DFT results

Task: estimate the r2SCAN + spin-orbit coupling result for GeF2 [C2/c].
Answer: valence-band spin splitting 0.00 meV, valence-band spin-splitting strength α$_v$ 0.00 eV Å, spin-splitting energy ΔE (CB) 0.00 meV and CB spin-splitting coefficient α 0.00 eV Å

Q: What does r2SCAN + spin-orbit coupling give for Li$_2$PHSe$_4$ [Pmn2$_1$]?
A: The valence-band spin splitting is 0.00 meV, the valence-band spin-splitting strength α$_v$ is 0.11 eV Å and the spin-splitting energy ΔE (CB) is 0.00 meV.

Task: estimate the r2SCAN + spin-orbit coupling result for tetrachlorostannane [P2$_1$/c].
Answer: valence-band spin splitting 0.00 meV, valence-band spin-splitting strength α$_v$ 0.00 eV Å, spin-splitting energy ΔE (CB) 0.00 meV and CB spin-splitting coefficient α 0.00 eV Å

Task: estimate the r2SCAN + spin-orbit coupling result for K$_2$MgI$_2$Br$_2$ [C2/m].
Answer: valence-band spin splitting 0.00 meV, valence-band spin-splitting strength α$_v$ 0.00 eV Å, spin-splitting energy ΔE (CB) 0.00 meV and CB spin-splitting coefficient α 0.00 eV Å

Q: What does r2SCAN + spin-orbit coupling give for Sn$_2$GeS$_4$ [Cm]?
A: The valence-band spin splitting is 1 meV, the valence-band spin-splitting strength α$_v$ is 0.12 eV Å, the spin-splitting energy ΔE (CB) is 73 meV and the CB spin-splitting coefficient α is 0.44 eV Å.

Q: What does r2SCAN + spin-orbit coupling give for C$_{19}$H$_{14}$F$_3$N$_3$ [P$\bar{1}$]?
A: The valence-band spin splitting is 0.00 meV, the valence-band spin-splitting strength α$_v$ is 0.00 eV Å, the spin-splitting energy ΔE (CB) is 0.00 meV and the CB spin-splitting coefficient α is 0.00 eV Å.

Task: estimate the r2SCAN + spin-orbit coupling result for AgBr$_7$ [P$\bar{1}$].
Answer: valence-band spin splitting 0.00 meV, valence-band spin-splitting strength α$_v$ 0.00 eV Å, spin-splitting energy ΔE (CB) 0.00 meV and CB spin-splitting coefficient α 0.00 eV Å

Task: estimate the r2SCAN + spin-orbit coupling result for Bi$_3$(Se$_2$O$_5$)(SeO$_3$)$_3$F [P2$_1$].
Answer: valence-band spin splitting 4 meV, spin-splitting energy ΔE (CB) 65 meV and CB spin-splitting coefficient α 0.45 eV Å

Q: What does r2SCAN + spin-orbit coupling give for Tl$_2$Rh$_2$SnS$_6$ [P$\bar{3}$1m]?
A: The valence-band spin splitting is 0.00 meV, the valence-band spin-splitting strength α$_v$ is 0.00 eV Å, the spin-splitting energy ΔE (CB) is 0.00 meV and the CB spin-splitting coefficient α is 0.00 eV Å.

Q: What does r2SCAN + spin-orbit coupling give for magnesium heptaboride [Imma]?
A: The valence-band spin splitting is 0.00 meV, the valence-band spin-splitting strength α$_v$ is 0.00 eV Å, the spin-splitting energy ΔE (CB) is 0.00 meV and the CB spin-splitting coefficient α is 0.00 eV Å.

Task: estimate the r2SCAN + spin-orbit coupling result for K$_2$CdBr$_3$Cl [Immm].
Answer: valence-band spin splitting 0.00 meV, valence-band spin-splitting strength α$_v$ 0.00 eV Å, spin-splitting energy ΔE (CB) 0.00 meV and CB spin-splitting coefficient α 0.00 eV Å

Q: What does r2SCAN + spin-orbit coupling give for Pb$_6$O(BO$_3$)$_3$F [Pbcm]?
A: The valence-band spin splitting is 0.00 meV, the valence-band spin-splitting strength α$_v$ is 0.00 eV Å, the spin-splitting energy ΔE (CB) is 0.00 meV and the CB spin-splitting coefficient α is 0.00 eV Å.

Q: What does r2SCAN + spin-orbit coupling give for TlY(SO4)2 [C2/m]?
A: The valence-band spin splitting is 0.00 meV, the valence-band spin-splitting strength α$_v$ is 0.00 eV Å, the spin-splitting energy ΔE (CB) is 0.00 meV and the CB spin-splitting coefficient α is 0.00 eV Å.

Task: estimate the r2SCAN + spin-orbit coupling result for Na$_3$NiRh$_3$S$_8$ [R$\bar{3}$m].
Answer: valence-band spin splitting 0.00 meV, valence-band spin-splitting strength α$_v$ 0.00 eV Å, spin-splitting energy ΔE (CB) 0.00 meV and CB spin-splitting coefficient α 0.00 eV Å

Q: What does r2SCAN + spin-orbit coupling give for K$_2$Cu$_2$ZrTe$_4$ [C222]?
A: The valence-band spin splitting is 10 meV, the valence-band spin-splitting strength α$_v$ is 0.18 eV Å, the spin-splitting energy ΔE (CB) is 0.00 meV and the CB spin-splitting coefficient α is 0.18 eV Å.

Q: What does r2SCAN + spin-orbit coupling give for Tl4CdI6 [P4/mnc]?
A: The valence-band spin splitting is 0.00 meV, the valence-band spin-splitting strength α$_v$ is 0.00 eV Å, the spin-splitting energy ΔE (CB) is 0.00 meV and the CB spin-splitting coefficient α is 0.00 eV Å.